1. titanium silver germanide (TiAgGe2) (P4/nmm, tetragonal): HSE06 hybrid DFT lowest zone-center optical phonon frequency (negative if imaginary) 48.25 cm-1
2. Sc4SnSiS2 (I-4m2, tetragonal): SevenNet-0 (machine-learned potential) lowest zone-center optical phonon frequency (negative if imaginary) 11.84 cm-1
3. Sc3VC2P2 (P-3m1, trigonal): GGA-PBEsol lowest zone-center optical phonon frequency (negative if imaginary) 68.38 cm-1
4. Mn6CN2 (P-31m, trigonal): r2SCAN meta-GGA (remark: doubtful) lowest zone-center optical phonon frequency (negative if imaginary) 190.9 cm-1